According to r2SCAN ΔSCF, an O atom (of a hydroxyl; neighbours In at 2.19 Å (which has 6 O), In at 2.20 Å (6 O), Zn at 2.27 Å (4 O); H at 0.981 Å; 0.98 Å from the defect) at interstitial H (charge +1; as a hydroxyl; nearest metals In at 2.6 Å, In at 2.6 Å, Zn at 2.8 Å, Ga at 3.0 Å and Ga at 3.0 Å) in amorphous InGaZnO₄ with a low mass density of 5.53 g cm⁻³ (remark: a learned potential made the glass; without the cell's charged background, about 0.2 eV higher per unit of positive charge) has a core-electron binding energy shift ΔCEBE of O 1s from the O mean in the defect-free film of 1.77 eV.

At the PBEsol ΔSCF on r2SCAN+rVV10 geometries level, an O atom (bonded to C, and to Ru of the surface; one of 3 alike) of intact adsorbed dicobalt hexacarbonyl tert-butylacetylene on clean RuAl(110) (adsorbate coverage of 1.00 per nm²) (remark: not checked against measurements; at best metastable, as a reacted form is lower) shows a core-level O 1s binding-energy shift (relative to O bonded to C in gaseous CCTBA, after adding the adsorbate-free surface's work function) of -3.79 eV.

According to PBEsol ΔSCF on r2SCAN geometries, a lithium-for-zirconium substitution in monoclinic zirconia (charge -3, atom: O with 2 Zr at 1.97 to 2.05 Å and 1 Li at 2.02 Å, 2.0 Å from the defect) (remark: such values missed their lab check) has an O 1s core-level shift relative to the same site in the perfect crystal of -1.11 eV and an O 1s XPS chemical shift vs. the mean of all oxygen sites in the defect-free crystal of -1.33 eV.

According to LAK ΔSCF on r2SCAN geometries, the O atom (of those within 4 Å) whose 1s level changes most at an O vacancy (charge 0) in amorphous Ga2O3 (remark: not checked against measurements; a learned potential made the glass; some sites include a lasting rearrangement of the glass) has a mean O 1s binding energy of 17 sites minus that of all O atoms in the defect-free film of 0.00 eV, a shift in O 1s core-electron binding energy (ΔCEBE) from the O average of the film without defects, minimum of 17 sites of -0.89 eV, an O 1s binding energy minus its mean over O atoms in the defect-free film, highest of 17 sites of 0.75 eV, a dispersion (1 s.d.) of oxygen 1s core-level shifts among 17 sites of 0.57 eV, an average O 1s binding energy shift of the 12 O atoms coordinated by 3 Ga, with respect to the O average in the defect-free film of 0.03 eV and an average O 1s binding energy shift of the 3 O atoms coordinated by 4 Ga, with respect to the O average in the defect-free film of 0.43 eV.

At the r2SCAN ΔSCF on HSE06 geometries level, an O atom (bonded to 2 Si at 1.62 to 1.63 Å with an angle of 131°; 5.9 Å into the amorphous SiO2 from the interface) in a stack of SiO₂-covered Si(110) (remark: atoms' shifts narrowly missed their lab check; one small model of the interface) shows a ΔEB(O 1s) referenced to the average line position inside the a-SiO₂ layer of 0.07 eV.

At the PBEsol ΔSCF on r2SCAN+rVV10 geometries level, an O atom (in C5H8O2; bonded to C, and to Si of the surface; accepting an H bond from O) of reacted acetylacetone (enol) (turned into C6H11O2 (with CH3 from the slab, on Si)) on CH₃-functionalized α-cristobalite SiO₂(101) with 4.9 Si–CH₃ sites/nm² (adsorbate coverage of 0.61 per nm²) (remark: not checked against measurements; other products may be lower) shows an O 1s binding energy shift relative to O bonded to C in gas-phase acetylacetone of -0.47 eV.

According to HSE06 ΔSCF on r2SCAN+rVV10 geometries, an O atom (bonded to C, and to Al of the surface; accepting an H bond from O) of intact adsorbed acetylacetone (enol) on clean α-Al₂O₃(0001) (adsorbate coverage of 0.73 per nm²) (remark: not checked against measurements; at best metastable, as a reacted form is lower; less sure, as electrons probably drifted into a level that the hole pulls down) has an O 1s binding energy shift relative to O bonded to C in gas-phase acetylacetone of 0.86 eV.

According to r2SCAN ΔSCF, Al on Si's site next to interstitial O in diamond cubic Si [Fd-3m] (charge +1, atom: O with 1 Al at 1.79 Å and 2 Si at 1.81 Å, part of the defect) (remark: such values missed their lab check; one k-point can split like atoms by about 0.3 eV) has an O 1s binding energy minus that of interstitial oxygen in charge state 0 of 1.60 eV, an initial-state O 1s binding-energy shift with respect to the O interstitial with charge 0 of 2.03 eV and a final-state contribution to the O 1s core-level shift relative to interstitial O in charge state 0 of -0.43 eV.